Computed values

As measured, ZrO2 (phase not stated) has a band gap of 5.8 eV (indirect). r2SCANh gives polar orthorhombic ZrO2 a calculated energy gap of 5.31 eV.

r2SCAN predicts that BeZnHg3Te5 [Pm] (-1% biaxial strain in the (001) plane) has a calculated energy gap of 0.32 eV.

LDA predicts that S [P3221] (+4.5% biaxial strain in the (11-20) plane, other dimensions held) has a harmonic average of the effective mass of holes over crystal directions of 1.598 m0.

HSE06 gives In3Al2B3P8 [P222] (-1% biaxial strain in the (010) plane) a calculated energy gap of 1.14 eV.

PBEsol gives HfZr3SnO10 [#160] a calculated minimum direct energy gap of 3.108 eV.

r2SCAN gives Cd2InBiO6 [#146] a cell volume per atom of 13.4 Å³/atom.

r2SCAN predicts that W5TiN6 [#156] has a cell volume per atom of 11.7 Å³/atom.

r2SCAN predicts that wolframite-type InVO4 [P2/c] (+2.4% biaxial strain in the (001) plane) has a maximum first-shell O–neighbour separation r_max of 2.357 angstrom and a strain component in the direction normal to (001) of -1.990 %.

M05-2X predicts that WSeBr2I2 [#1] has a calculated minimum direct energy gap of 3.962 eV.

BEEF-vdW predicts that Ga7AlP4As4 [#160] (remark: doubtful: it includes the strain energy of another functional's geometry) has a formation energy of -0.39 eV/atom.

PBEsol predicts that Sn6SiC [#156] has a cell volume per atom of 27.8 Å³/atom.

SevenNet-l3i5 (machine-learned potential) gives LaFe2CoC [#123] (remark: without LO-TO splitting) a highest optical phonon frequency at Γ of 579 cm-1.

PBEsol predicts that CrGaB2O6 [#148] (+2.25% [0001] uniaxial strain) (remark: doubtful) has a conduction-band effective mass of 2.75 m0.

HSE06+D3 gives Al6Se5S [#156] a unit cell dimension a of 3.703 angstrom, a unit-cell parameter c of 24.97 angstrom, a mass per unit volume of 3.297 g/cm3, a mean nearest-neighbour distance of 2.417 angstrom, a minimum distance from Se to its nearest neighbors of 2.431 angstrom and a maximum first-shell Se–neighbour separation r_max of 2.431 angstrom.

LDA gives MgSc2HfO [#123] a density of states N(E) averaged over approximately EF ± 0.2 eV of 0.607 states/eV per atom.

PBEsol predicts that FeCo4Al5 [P4/mmm] has a formation energy of -0.58 eV/atom.